DFT results

We ran harmonic transition-state theory on optB88-vdW//rev-vdW-DF2 on the reaction Ru(acac)2(CO)2* → Ru(acac)(CO)2* + acac* on Ru(0001) precovered with 5.7 NH per nm² (1.59 nm² cell, acac: acetylacetonate) (remark: the same calculation in rev-vdW-DF2 missed its lab check on clean surfaces' barriers; DFT didn't follow the whole path; may be too fast, as any rise to the separated fragments isn't counted) and found that its log10 of the forward rate constant in s⁻¹ (200 °C) is 6.7, its log10 of the forward rate constant in s⁻¹ (300 °C) is 8.0 and its log10 of the forward rate constant in s⁻¹ (400 °C) is 9.0.
We ran harmonic transition-state theory on RPBE//rev-vdW-DF2 on the surface reaction Al(C₂H₅)₂_ads → Al(C₂H₅)_ads + C₂H₅_ads on RuAl(100), Al termination and found that its log10 of the forward rate constant in s⁻¹ (200 °C) is 6.2, its log10 of the forward rate constant in s⁻¹ (300 °C) is 7.3, its log10 of the forward rate constant in s⁻¹ (400 °C) is 8.1 and its log10 of the backward rate constant in s⁻¹ (300 °C, per site at unit coverages) is 8.3.
When the reaction AlH(iPr-amd)* → AlH* + iPr-amd* on Cu(111) (iPr-amd: N,N'-diisopropylacetamidinate) is calculated with harmonic transition-state theory on r²SCAN+rVV10//rev-vdW-DF2 (remark: the same calculation in rev-vdW-DF2 missed its lab check on barriers; DFT didn't follow the whole path), the log10 of the forward rate constant in s⁻¹ (200 °C) is -4.6, the log10 of the forward rate constant in s⁻¹ (300 °C) is -1.7, the log10 of the forward rate constant in s⁻¹ (400 °C) is 0.4 and the log10 of the backward rate constant in s⁻¹ (300 °C, per site at unit coverages) is 11.4.
When the reaction Ti(CH3CH(CH3)O)2* → Ti(CH3CH(CH3)O)(CH3C(CH3)O)* + H* on Si-terminated C49-TiSi2(021) (axes a < c < b) is calculated with harmonic transition-state theory on RPBE//rev-vdW-DF2 (remark: the surface itself rearranges; the barrier may be too low, as DFT didn't follow the whole path; the saddle is mainly another motion than the bond's breaking), the log10 of the forward rate constant in s⁻¹ (200 °C) is -1.2, the log10 of the forward rate constant in s⁻¹ (300 °C) is 1.2, the log10 of the forward rate constant in s⁻¹ (400 °C) is 2.8 and the log10 of the backward rate constant in s⁻¹ (300 °C, per site at unit coverages) is -1.6.
When the decomposition of chemisorbed or physisorbed Al(CH₃)Cl₂ to surface-bound Al(CH₃)Cl and Cl on Al/Sc-terminated Al₃Sc(111) is calculated with harmonic transition-state theory on optB88-vdW//rev-vdW-DF2 (remark: the same calculation in rev-vdW-DF2 missed its lab check on barriers), the log10 of the forward rate constant in s⁻¹ (200 °C) is 11.8, the log10 of the forward rate constant in s⁻¹ (300 °C) is 11.9, the log10 of the forward rate constant in s⁻¹ (400 °C) is 11.9, the log10 of the backward rate constant in s⁻¹ (300 °C, per site at unit coverages) is 10.0 and the log10 of the reaction probability per collision from the gas (300 °C) is 0.0.
When WOI* → WI* + O* on the Si-terminated tetragonal WSi₂(112) surface is calculated with harmonic transition-state theory on optB88-vdW//rev-vdW-DF2 (remark: the same calculation in rev-vdW-DF2 missed its lab check on barriers; the saddle has no imaginary mode on a rigid slab; the barrier may be too low, as DFT didn't follow the whole path), the log10 of the forward rate constant in s⁻¹ (200 °C) is 0.6, the log10 of the forward rate constant in s⁻¹ (300 °C) is 2.7 and the log10 of the forward rate constant in s⁻¹ (400 °C) is 4.2.
When the reaction cyclo[CH(O)CHCHCHCHCH]* → CHCHCHCHCHCHO* on Rh(111) is calculated with harmonic transition-state theory on optB88-vdW//rev-vdW-DF2 (remark: the same calculation in rev-vdW-DF2 missed its lab check on barriers), the log10 of the forward rate constant in s⁻¹ (200 °C) is 4.3, the log10 of the forward rate constant in s⁻¹ (300 °C) is 5.9, the log10 of the forward rate constant in s⁻¹ (400 °C) is 7.1 and the log10 of the backward rate constant in s⁻¹ (300 °C) is 5.0.
When loss of the cyclo-CCHCHCHCH ligand from Mo(cyclo-CCHCHCHCH)(CO)₂(NO)* to the Mo(110) surface, leaving Mo(CO)₂(NO)* is calculated with harmonic transition-state theory on optB88-vdW//rev-vdW-DF2 (remark: the same calculation in rev-vdW-DF2 missed its lab check on barriers; a ligand is bound by another atom than usual; the barrier may be far too high, as the path may not begin at the reactant's lowest pose; DFT didn't follow the whole path), the log10 of the forward rate constant in s⁻¹ (200 °C) is -13.3, the log10 of the forward rate constant in s⁻¹ (300 °C) is -8.3 and the log10 of the forward rate constant in s⁻¹ (400 °C) is -4.8.